## a-HfO2 with 6.7 OH per nm², modified by swapping OH for F at 3.3 per nm², recoil ejection of HfF2 from the surface, kick along the outward normal to the group HfF2 as a whole with ligands that it shared with its neighbours, which has 4 Hf-O and 1 F-Hf bonds to the surface and whose Hf lies 1.91 Å below the highest atom, 1.19 nm² cell at 0 K
DFT-r2SCAN results
remark: a learned potential made the glass
mean length of its Hf-O bonds to the surface before the kick: 2.10 angstrom
d(F–Hf) for the bond to the surface before the kick: 2.09 angstrom
mean Hf–F bond distance within the group prior to the kick: 2.01 angstrom
Q_Bader(group) before recoil: 1.22 e
Bader effective charge of the struck hafnium atom before momentum transfer: 2.69 e
avg. Bader charge (bonded Hf neighbors, pre-kick): 2.67 e

## SiH3N(CH3)2(ad) → SiH2N(CH3)2(ad) + H(ad) on Co/Si-terminated CoSi(100) precovered with CO at 3.4 × 10¹⁴ cm⁻², 1.17 nm² cell
harmonic transition-state theory on r2SCAN+rVV10//rev-vdW-DF2 results
remark: the same calculation in rev-vdW-DF2 missed its lab check on clean surfaces' barriers; the slab's lower magnetic state isn't used; may be too fast, as any rise to the separated fragments isn't counted
log10 of the reactive uptake coefficient at 300 °C, excluding site blocking by the layer: 0.0

## one additional Rh atom in a low-density amorphous SiO2 network, charge +2, Fermi level at mid-gap, mean over cells' lowest sites
r2SCAN+rVV10 on r2SCAN geometries results
remark: not checked against measurements; the glass is a bond-switching model
E_sol (ref. bulk Rh): 6.46 eV
solution energy relative to a free rhodium atom: 0.68 eV

## Pd_Rh substitutional defect 0.5 Å beneath the Si-terminated MnP-type RhSi(011) surface, axes b < a < c
rev-vdW-DF2 results
remark: this method missed its lab check on pure metals
E_sub (Pd replacing Rh, solid Pd and Rh as references): 0.17 eV
segregation energy relative to the equivalent site 3.3 Å below the surface (negative if this site is favored): -0.20 eV

## amorphous Ga-Zn oxide (Ga:Zn = 1:2), Zn atom (with a share of the trapped electrons; neighbours O at 1.96, 2.00 and 2.17 Å; nearest metal Ga at 2.47 Å; 1.97 Å from the defect) at an O vacancy (charge 0; the missing O was bonded to 1 Ga and 3 Zn; nearest metals Ga at 1.4 Å, Zn at 2.0 Å, Zn at 2.4 Å, Zn at 2.5 Å and Ga at 3.4 Å)
DFT-r2SCAN results
remark: not checked against measurements; a learned potential made the glass; includes a lasting rearrangement of the glass; with the core hole its sign may differ
initial-state contribution to the Zn 1s binding energy shift from the average over Zn atoms in the defect-free film: 0.42 eV
Zn 1s binding energy shift without final-state effects, relative to the same atom in the absence of the defect: 0.13 eV

## Mo(CH2CHCH2)4 adsorbed on Mo(110) precovered with 9.1 CO per nm², 1.75 nm² cell
optB88-vdW//rev-vdW-DF2 results
remark: the same calculation in rev-vdW-DF2 missed its lab check on clean surfaces; includes a transfer of charge that depends on the cell, and is probably overstated; it binds differently on the clean surface
weakening of adsorption relative to the clean surface (positive if weaker): 1.02 eV

## CH2CH2OH adsorbed on Ru(0001) already carrying 5.9 CH3 adsorbates per square nanometre, 1.02 nm² cell
r2SCAN+rVV10//rev-vdW-DF2 results
remark: the same calculation in rev-vdW-DF2 missed its lab check on clean surfaces
formation energy (gas-phase references: CH4, H2O, H2): 1.60 eV
weakening of adsorption relative to the clean surface (positive if weaker): 0.43 eV

## non-crystalline In–Ga–Zn oxide with [In]:[Ga]:[Zn] = 2:3:1, O atom (bonded to 1 In, 2 Ga and 1 Zn at 1.94 to 2.24 Å), defect-free, quenched sample 5
LAK on r2SCAN geometries results
remark: such values missed their lab check; a learned potential made the glass
¹⁷O QCC (C_Q): -1.01 MHz

## the reaction CH3C(CH3)OH* → CH3C(CH2)OH* + H* on Pt(111)
r2SCAN+rVV10//rev-vdW-DF2 results
remark: the same calculation in rev-vdW-DF2 missed its lab check
activation barrier relative to the adsorbed reactant: 0.65 eV

## monoclinic Ga2O3, silver-on-gallium substitution, charge 0, spin 1, on the Ga site with 6 O at a mean 2.00 Å, about Cs symmetry, nucleus: Ga with 4 O at 1.83 to 1.86 Å, 3.36 Å from the atom with the most spin, mean of 2 alike
PBEsol on HSE06 geometries results
remark: the isotropic part lacks core polarization
isotropic hyperfine parameter a(⁶⁹Ga): -5.21 MHz
dipolar hyperfine coupling T(⁶⁹Ga) (A∥ = A_iso + 2T): 1.26 MHz

## clean Au(111) single-crystal surface, ordered monolayer of the alkyne C6H10 (R-C≡CH → RCC* + ½ H2, R = butyl), 5.49 molecules per nm², 2 per cell
BEEF-vdW on rev-vdW-DF2 geometries results
remark: this kind of calculation missed its lab check; such changes were mostly too negative; without the herringbone reconstruction
overlayer-induced change in work function ΔW: -2.07 eV

## dissociation of adsorbed RhCl(PF3)2 into adsorbed Rh(PF3)2 and Cl on CH3-precovered Rh(211) (7.9 CH3 per nm²), 1.78 nm² cell
r2SCAN+rVV10//rev-vdW-DF2 results
remark: the same calculation in rev-vdW-DF2 missed its lab check on clean surfaces' barriers; the barrier may be too high, as the path starts above the reactants' lowest state; the saddle has no imaginary mode on a rigid slab; the layer rearranges into a higher form than its reference, and a lower one may exist; the search may have missed a lower arrangement of the layer; the slab's lower magnetic state isn't used
E_TS relative to the gas-phase reactant: -0.95 eV

## amorphous Si44O66 cell representing SiOₓ at x = 1.5, reaction Si-O + H2 → Si-H + H-O of one molecule with one Si-O bond, at one 1.66 Å bond picked for a low transition state, with the attacked Si bonded to 2 O and 2 Si, and the leaving O to 2 Si at an angle of 147° to the bond, before the molecule comes
r2SCAN+rVV10 results
remark: the glass is a bond-switching model
QTAIM charge of the attacked Si center: 1.79 e
Bader charge on the leaving O atom: -1.64 e

## the gas-phase reaction W(CO)5(NH3) → W(CO)4(NH3) + CO
ωB97M-V//PBE0-D3(BJ) results
remark: this method missed its lab check
Gibbs free energy of reaction at 700 K and 1 bar: 50 kJ/mol

## B1 MgO, pair made of the magnesium vacancy and a gallium-on-magnesium substitution, charge 0, spin 1/2, about Cs symmetry, nucleus: O with 6 Mg at 2.08 to 2.15 Å, 2.95 Å from the atom with the most spin
DFT-HSE06 results
remark: HSE06, which gave the structure, may spread the hole too far
isotropic hyperfine interaction with the oxygen-17 nucleus: -1.59 MHz
A_dip(¹⁷O) (A∥ = A_iso + 2A_dip): -4.14 MHz
electric quadrupole interaction constant eQV_zz/h of O-17: -0.62 MHz
asymmetry parameter of the electric-field-gradient (EFG) tensor: 0.66
integrated spin magnetization in the atom's Voronoi volume: 0.022 electrons
integrated p spin density inside the atomic PAW sphere: 0.020 electrons

## gas-phase silylation reaction BBr3 + Si2Cl6 → BBr2SiCl3 + SiBrCl3
ωB97X-D3(BJ) results
entropy of the singlet transition state relative to the separated reactants at 298 K and 1 bar: -196.6 J/(mol K)
ΔZPVE from the separated reactants to the singlet TS: 0.4 kJ/mol

## non-crystalline In–Ga–Zn oxide with [In]:[Ga]:[Zn] = 2:1:1, In atom (with a share of the trapped electrons; neighbours O at 2.07, 2.12, 2.17, 2.22 and 2.46 Å; nearest metal In at 2.82 Å; 2.6 Å from the defect) at an O vacancy (charge 0; the missing O was bonded to 2 In, 1 Ga and 1 Zn; nearest metals Ga at 2.2 Å, Zn at 2.2 Å, In at 2.3 Å, In at 2.6 Å and In at 3.0 Å)
DFT-r2SCAN results
remark: not checked against measurements; a learned potential made the glass; includes a lasting rearrangement of the glass; with the core hole its sign may differ
initial-state contribution to the In 1s binding energy shift from the average over In atoms in the defect-free film: 0.08 eV
In 1s binding energy shift without final-state effects, relative to the same atom in the absence of the defect: 0.28 eV

## oxygen-vacancy–hydrogen complex near the interface of an amorphous ZrO2 film on amorphous Al2O3, 5.2 Å into the amorphous Al2O3 from interface 1
HISS results
remark: one site in one model; a metastable level in HSE06; includes a wider rearrangement of the stack; the same calculation in HSE06 missed its lab check
+1/0 trap level above the valence band edge of amorphous ZrO2: 5.31 eV

## CH2CHCH2/NiAl(100) adlayer system with Al termination, 1.0 nm² cell
rev-vdW-DF2 results
WF at 1.0 per nm²: 4.30 eV
average Bader charge per adsorbate at a coverage of 1.0 nm⁻²: -1.95 e
WF at 2.0 per nm²: 4.38 eV
average Bader charge per adsorbate at a coverage of 2.0 nm⁻²: -1.93 e
WF at 3.0 per nm²: 4.43 eV
average Bader charge per adsorbate at a coverage of 3.0 nm⁻²: -1.91 e

## reaction HfH(NH2)CpCl* → HfHCpCl* + NH2* on Hf/N-terminated HfN(100)
r2SCAN+rVV10//rev-vdW-DF2 results
remark: the same calculation in rev-vdW-DF2 missed its lab check
activation barrier relative to the adsorbed reactant: 0.91 eV

## a-InGaO (In:Ga = 1:5), Ga atom (neighbours O at 1.80, 1.84, 1.84 and 1.85 Å; nearest metal Ga at 2.90 Å; 2.68 Å from the defect) at an O vacancy (charge +2; the missing O was bonded to 3 Ga; nearest metals Ga at 2.1 Å, Ga at 2.3 Å, Ga at 2.7 Å, Ga at 2.7 Å and Ga at 3.8 Å)
HSE06 ΔSCF on r2SCAN geometries results
remark: not checked against measurements; a learned potential made the glass; without the cell's charged background, about 0.2 eV higher per unit of positive charge
E_B(Ga 2p) − ⟨E_B(Ga 2p, defect-free film)⟩: 0.39 eV

## hydroxylated monoclinic ZrO2 (001) with a bridging OH density of 7.5 nm⁻², reaction O-H* + TaCl5 → O-TaCl4* + HCl (first ligand exchange), 1.07 nm² cell
rev-vdW-DF2//r2SCAN+rVV10 results
remark: r2SCAN+rVV10 missed its lab check on barriers; a higher saddle may lie on the way; a lower path may exist; the saddle may be that of another motion
forward barrier relative to an intermediate: 1.33 eV
ΔE_TS (vs. separated reactants): -0.90 eV
E_a,rev from an intermediate: 1.20 eV

## SiHCl3(ads) → SiHCl2(ads) + Cl(ads) on Si-terminated NbSi2(10-12) at an Cl precoverage of 9.1 nm⁻², 1.53 nm² cell
harmonic transition-state theory on r2SCAN+rVV10//rev-vdW-DF2 results
remark: the same calculation in rev-vdW-DF2 missed its lab check on clean surfaces' barriers; the surface itself rearranges; the layer rearranges into a lower form than its reference; an adsorbed state may be short-lived; the layer has a lower arrangement that the search missed; counts from the reactant's rearranged layer; the top may be too high, as its layer is in a higher form than the reactant's; the search may have missed a lower arrangement of the layer; may include a further rebuilding of the surface
log10 of the forward rate coefficient in s⁻¹ at 200 °C: -12.2
log10 of the forward rate coefficient in s⁻¹ at 300 °C: -8.1
log10 of the forward rate coefficient in s⁻¹ at 400 °C: -5.2

## interstitial F near the a-HfO2/a-InGaZn4O7 interface, 3.3 Å into the amorphous InGaZn4O7 from interface 1, bonded to 1 In + 1 Zn at charge -1, Fermi level at the VBM of amorphous InGaZn4O7, against F2 molecules
HISS results
remark: one site in one model; includes a wider rearrangement of the stack; not converged with the cell's size; not checked against measurements
formation energy for a defect charge of -1: 0.11 eV